* zinc blende AlN with Sr on 12.5% of the cation sites and Zr on 12.5% of the cation sites, stress-free, one quasi-random Al36Sr6Zr6N48 cell: r2SCAN+rVV10 volume per cation 24.03 Å³
* HfO₂:Y (Pca2₁, 6.25% cation-site substitution, 1.56% of O sites vacant for charge balance), -3% biaxially strained (001) film, disorder represented by a single Hf₃₀Y₂O₆₃ SQS, concerted polarization flip, polar and spacer layers exchanging roles: r2SCAN+rVV10 saddle-point volume per cation site 32.07 Å³, calculated band gap (at the transition state) 4.18 eV
* Be-doped layered hexagonal ZnO (25% of cation sites, layers held flat), epitaxially strained to the (0001) plane of the wurtzite phase at -1% biaxial strain, single Zn₃₆Be₁₂O₄₈ SQS: r2SCAN+rVV10 volume per cation 20.84 Å³, axial ratio 1.684, average biaxial film stress σ_f (compressive negative) -14.2 GPa
* Pbcn-Hf₀.₅Zr₀.₅O₂ containing 12.5 at.% Ta (cation basis) and 6.25 at.% N (anion basis), fully relaxed, single Hf₁₄Zr₁₄Ta₄O₆₀N₄ SQS: r2SCAN+rVV10 volume per cation 36.22 Å³
* Hf₀.₅Zr₀.₅O₂ (orthorhombic, Pca21, polar) with 1.56% of the anions replaced by Se, stress-free, one SQS (Hf₁₆Zr₁₆O₆₃Se), homogeneous switching, polar layers become spacers and spacers become polar: r2SCAN+rVV10 (remark: another path to the same state is lower) saddle-point volume per cation site 35.85 Å³, calculated band gap (at the transition state) 3.89 eV
* Ho-substituted Pbca ZrO₂ (antipolar orthorhombic), Ho/(all cations) = 18.8%, compensating O vacancy site fraction = 4.69%, fully relaxed, single Zr₂₆Ho₆O₆₁ SQS: r2SCAN+rVV10 (remark: the antipolar phase is strongly distorted; a more distorted form of the stress-free antipolar phase is lower) volume per cation 34.57 Å³
* tetragonal P42/nmc Hf₀.₅Zr₀.₅O₂ with Si and Ce substituting 3.12% and 3.12% of the cations, respectively, fully relaxed, single Hf₁₅Zr₁₅SiCeO₆₄ SQS: r2SCAN+rVV10 (remark: the tetragonal cell is distorted, and is tetragonal only on average) volume per cation 33.59 Å³
* polar orthorhombic (Pca21) Hf0.5Zr0.5O2 with Sr on 3.12% of the cation sites and Ta on 6.25% of the cation sites, stress-free, one quasi-random Zr15Hf14Ta2SrO64 cell, uniform polarization reversal through the tetragonal structure: r2SCAN+rVV10 saddle-point volume per cation site 33.78 Å³, calculated band gap (at the transition state) 4.36 eV
* polar orthorhombic (Pca21) ZrO2 with Ga on 12.5% of the cation sites and compensating vacancies on 3.12% of the O sites, clamped to the polar phase's (111) plane at 0% biaxial strain, in its own lowest orientation, one quasi-random Zr28Ga4O62 cell: r2SCAN+rVV10 (remark: the best-oriented polar phase is strongly distorted) volume per cation 33.72 Å³, average biaxial film stress σ_f (compressive negative) 0.2 GPa
* wurtzite ZnO with Na on 8.33% of the cation sites and compensating vacancies on 4.17% of the O sites, fully relaxed, single Zn₄₄Na₄O₄₆ SQS: r2SCAN+rVV10 volume per cation 24.05 Å³, axial ratio 1.608, average internal parameter u 0.3847
* Pca2₁ Hf₀.₅Zr₀.₅O₂ with 12.5% Ce on the cation sites, biaxially strained (0%) (111) film, single Hf₁₄Zr₁₄Ce₄O₆₄ SQS, coherent polarization reversal, O-crossing path through Pbcm (cation planes traversed): r2SCAN+rVV10 saddle-point volume per cation site 33.92 Å³, calculated band gap (at the transition state) 2.25 eV
* wurtzite Zn0.67Mg0.33O with Ge on 4.17% of the cation sites and compensating vacancies on 4.17% of the cation sites, stress-free, one quasi-random Zn28Mg16Ge2O48 cell: r2SCAN+rVV10 volume per cation 23.38 Å³, axial ratio 1.578, average internal parameter u 0.3910
* Dy-substituted AlN in the zinc blende structure, with a Dy cation site fraction of 25%, fully relaxed, single Al₃₆Dy₁₂N₄₈ SQS: r2SCAN+rVV10 volume per cation 24.04 Å³
* wurtzite Al0.75Sc0.25N with C on 4.17% of the anion sites and O on 4.17% of the anion sites, stress-free, one quasi-random Al36Sc12C2N44O2 cell, uniform polarization reversal through the layered hexagonal structure: r2SCAN+rVV10 saddle-point volume per cation site 21.38 Å³, c/a ratio at the transition state 1.282, calculated band gap (at the transition state) 1.94 eV
* antipolar o-Hf₀.₅Zr₀.₅O₂ (Pbca) with Ce substituted at 6.25% of the cation sites, in-plane lattice fixed to the polar phase's (001) plane at +3% biaxial strain, most stable orientation of this phase, one Hf₁₅Zr₁₅Ce₂O₆₄ special quasirandom structure: r2SCAN+rVV10 volume per cation 34.82 Å³, average biaxial film stress σ_f (compressive negative) 11.0 GPa
* ZrO₂:Zn (Pca2₁, 3.12% cation-site substitution, 1.56% of O sites vacant for charge balance), in-plane lattice fixed to the polar phase's (111) plane at -2% biaxial strain, most stable orientation of this phase, one Zr₃₁ZnO₆₃ special quasirandom structure: r2SCAN+rVV10 volume per cation 33.19 Å³, average biaxial film stress σ_f (compressive negative) -7.4 GPa
* wurtzite GaN with Ca on 4.17% of the cation sites and Sn on 4.17% of the cation sites, stress-free, one quasi-random Ga44Ca2Sn2N48 cell: r2SCAN+rVV10 volume per cation 23.33 Å³, axial ratio 1.624, average internal parameter u 0.3776
* polar Pca2₁ phase of Hf₀.₅Zr₀.₅O₂ with 6.25 cat.% Mg and 12.5 cat.% Ta, stress-free, one SQS (Hf₁₃Zr₁₃Ta₄Mg₂O₆₄), homogeneous switching, polar layers become spacers and spacers become polar: r2SCAN+rVV10 (remark: another path to the same state is lower) saddle-point volume per cation site 35.16 Å³, calculated band gap (at the transition state) 4.30 eV
* polar orthorhombic (Pca21) HfO2 with N on 3.12% of the anion sites and compensating vacancies on 1.56% of the O sites, (001) film at -2% biaxial strain, Hf32O61N2 cell: r2SCAN+rVV10 volume per cation 32.32 Å³, mean anion polar displacement (fluorite reference) 0.286 Å, average biaxial film stress σ_f (compressive negative) -10.5 GPa
* layered hexagonal (held flat) AlN with Li on 12.5% of the cation sites and Si on 25% of the cation sites, stress-free, one quasi-random Al30Si12Li6N48 cell: r2SCAN+rVV10 volume per cation 18.95 Å³, axial ratio 1.233
* HfO₂:Ca (Pca2₁, 6.25% cation-site substitution, 3.12% of O sites vacant for charge balance), -2% biaxially strained (111) film, disorder represented by a single Hf₃₀Ca₂O₆₂ SQS, concerted polarization flip, polar and spacer layers exchanging roles: r2SCAN+rVV10 saddle-point volume per cation site 32.97 Å³, calculated band gap (at the transition state) 4.17 eV
* Mg and Zr co-doped wurtzite AlN (8.33% and 8.33% of cation sites, respectively), (0001) film with ε_xx = ε_yy = -3% in the film plane, one Al₄₀Mg₄Zr₄N₄₈ SQS supercell, all dipoles reversed together via the layered hexagonal structure: r2SCAN+rVV10 saddle-point volume per cation site 19.36 Å³, c/a ratio at the transition state 1.532, calculated band gap (at the transition state) 2.23 eV
* rock salt AlN with Li on 8.33% of the cation sites and V on 8.33% of the cation sites, stress-free, one quasi-random Al40Li4V4N48 cell: r2SCAN+rVV10 volume per cation 16.63 Å³
* ZrO₂:Lu (Pca2₁, 6.25% cation-site substitution, 1.56% of O sites vacant for charge balance), biaxially strained (-2%) (001) film, single Zr₃₀Lu₂O₆₃ SQS, coherent polarization reversal, O-crossing path through Pbcm (cation planes traversed): r2SCAN+rVV10 saddle-point volume per cation site 32.92 Å³, calculated band gap (at the transition state) 3.30 eV
* (Sr, Ge)-codoped GaN in the rocksalt structure (4.17% and 4.17% of cation sites, respectively), fully relaxed, single Ga₄₄Sr₂Ge₂N₄₈ SQS: r2SCAN+rVV10 volume per cation 19.36 Å³
* ZrO₂:Ga (Pca2₁, 6.25% cation-site substitution, 1.56% of O sites vacant for charge balance), in-plane lattice fixed to the polar phase's (111) plane at +1% biaxial strain, most stable orientation of this phase, one Zr₃₀Ga₂O₆₃ special quasirandom structure: r2SCAN+rVV10 volume per cation 34.04 Å³, average biaxial film stress σ_f (compressive negative) 2.5 GPa
* polar orthorhombic (Pca21) ZrO2, (101) film at -2% biaxial strain, uniform polarization reversal with oxygen crossing the cation planes, through Pbcm: r2SCAN+rVV10 saddle-point volume per cation site 32.57 Å³, calculated band gap (at the transition state) 4.51 eV
* Pca2₁ HfO₂ with 12.5% Ce on the cation sites, in-plane lattice fixed to the polar phase's (001) plane at 0% biaxial strain, most stable orientation of this phase, one Hf₂₈Ce₄O₆₄ special quasirandom structure: r2SCAN+rVV10 volume per cation 34.14 Å³, average biaxial film stress σ_f (compressive negative) 0.0 GPa
* HfO₂:In (Pca2₁, 6.25% cation-site substitution, 1.56% of O sites vacant for charge balance), -2% biaxially strained (001) film, disorder represented by a single Hf₃₀In₂O₆₃ SQS, concerted polarization flip, polar and spacer layers exchanging roles: r2SCAN+rVV10 saddle-point volume per cation site 32.35 Å³, calculated band gap (at the transition state) 4.24 eV
* zb-AlN:Ga,Y with Ga on 8.33% and Y on 8.33% of cation sites, fully relaxed, single Al₄₀Ga₄Y₄N₄₈ SQS: r2SCAN+rVV10 volume per cation 22.00 Å³
* N/F anion-codoped Pca21 ZrO₂, N on 1.56% and F on 1.56% of the anion sublattice, Zr₃₂O₆₂NF simulation cell under stress-free conditions, homogeneous 180° switching with the roles of the ferroelectric and spacer layers reversed: r2SCAN+rVV10 saddle-point volume per cation site 34.14 Å³, calculated band gap (at the transition state) 4.08 eV
* polar orthorhombic (Pca21) ZrO2 with uncompensated vacancies on 3.12% of the O sites, (001) film at -2% biaxial strain, Zr32O62 cell, uniform polarization reversal with oxygen crossing the cation planes, through Pbcm: r2SCAN+rVV10 saddle-point volume per cation site 32.32 Å³, calculated band gap (at the transition state) 1.89 eV